Computed values

When interstitial Ag in AgHg2AlS4 in I-42m is calculated with a hydrogen-like model (on r2SCAN's band mass) (remark: a hydrogen-like estimate), the donor level below the CBM is 0.01 eV and the deepest defect level measured from the nearest band edge is 0.01 eV.

When interstitial N (N$_\text{i}$) in ordered In$_{0.75}$Ga$_{0.25}$Sb in #121 is calculated with r2SCAN+rVV10, against HSE06's band edges, the donor level below the CBM is 0.08 eV, the acceptor CTL w.r.t. VBM is 0.35 eV and the deepest defect level measured from the nearest band edge is 0.08 eV.

We ran a hydrogen-like model (on r2SCAN+rVV10's band mass) on interstitial Ag in Ag2In2Se3S in C2 (remark: a hydrogen-like estimate) and found that its donor level below the CBM is 0.01 eV and its deepest defect level measured from the nearest band edge is 0.01 eV.

We ran r2SCAN, against HSE06's band edges on interstitial S in pyrochlore Sc2Si2O7 in Fd-3m and found that its donor level below the CBM is 3.05 eV, its acceptor CTL w.r.t. VBM is 4.29 eV and its deepest defect level measured from the nearest band edge is 2.62 eV.

We ran a hydrogen-like model (on r2SCAN's band mass) on interstitial Zn (Zn$_\text{i}$) in ordered Hg$_{0.5}$Cd$_{0.5}$Se$_{0.5}$S$_{0.5}$ in #160 (remark: a hydrogen-like estimate) and found that its donor level below the CBM is 0.00 eV and its deepest defect level measured from the nearest band edge is 0.02 eV.

When Pb on Bi's site in Bi3ScO6 in R-3 is calculated with r2SCAN, against HSE06's band edges, the donor level below the CBM is 2.42 eV, the deepest defect level measured from the nearest band edge is 1.04 eV and the E$_{A}$ − E$_{V}$ of the dopant is 1.04 eV.

We ran r2SCAN, against HSE06's band edges on a Co-for-Sc substitution (CoSc) in Sc$_{4}$Hf$_{3}$O$_{12}$ in #2 and found that its donor level below the CBM is 4.65 eV, its acceptor CTL w.r.t. VBM is 2.12 eV and its deepest defect level measured from the nearest band edge is 2.12 eV.

When interstitial K (K$_\text{i}$) in wurtzite ZnO is calculated with a hydrogen-like model (on r2SCAN's band mass) (remark: a hydrogen-like estimate), the donor level below the CBM is 0.03 eV and the deepest defect level measured from the nearest band edge is 0.03 eV.

We ran r2SCAN, against HSE06's band edges on a Si-for-P substitution (SiP) in Na$_{2}$YSn(PO$_{4}$)$_{3}$ in #9 and found that its donor level below the CBM is 4.45 eV.

When interstitial Ni (Ni$_\text{i}$) in scheelite ErVO$_{4}$ is calculated with r2SCAN, against HSE06's band edges (remark: 4f levels left out), the donor level below the CBM is 1.13 eV and the deepest defect level measured from the nearest band edge is 1.37 eV.

We ran r2SCAN+rVV10, against HSE06's band edges on interstitial Pd (Pd$_\text{i}$) in PdSiSe$_{3}$ in #12 and found that its donor level below the CBM is 1.04 eV and its deepest defect level measured from the nearest band edge is 0.80 eV.

We ran r2SCAN, against HSE06's band edges on a Si-for-P substitution (SiP) in ordered MgSn$_{0.5}$Ge$_{0.5}$P$_{2}$ in #82 and found that its donor level below the CBM is 1.95 eV, its deepest defect level measured from the nearest band edge is 1.03 eV, its acceptor CTL w.r.t. VBM is 1.03 eV, its classical energy barrier to non-radiative capture at the defect is 1.08 eV and its photon energy at the acceptor emission maximum is 1.01 eV.

We ran r2SCAN, against HSE06's band edges on interstitial As (As$_\text{i}$) in Ga$_{4}$SiO$_{8}$ in #12 and found that its donor level below the CBM is 1.07 eV, its acceptor CTL w.r.t. VBM is 3.53 eV and its deepest defect level measured from the nearest band edge is 1.71 eV.

We ran r2SCAN+rVV10, against HSE06's band edges on a Rh-for-Pt substitution (RhPt) in PbPtBr$_{6}$ in #15 and found that its donor level below the CBM is 2.06 eV, its acceptor CTL w.r.t. VBM is 0.95 eV and its deepest defect level measured from the nearest band edge is 0.95 eV.

We ran a hydrogen-like model (on r2SCAN+rVV10's band mass) on a Br-for-Se substitution (BrSe) in Ag$_{3}$InGa$_{2}$Se$_{6}$ in #82 (remark: a hydrogen-like estimate) and found that its donor level below the CBM is 0.01 eV and its deepest defect level measured from the nearest band edge is 0.01 eV.

When interstitial Cu (Cu$_\text{i}$) in Th3P4-type Zr$_{3}$N$_{4}$ is calculated with a hydrogen-like model (on r2SCAN's band mass) (remark: a hydrogen-like estimate), the donor level below the CBM is 0.00 eV and the deepest defect level measured from the nearest band edge is 0.00 eV.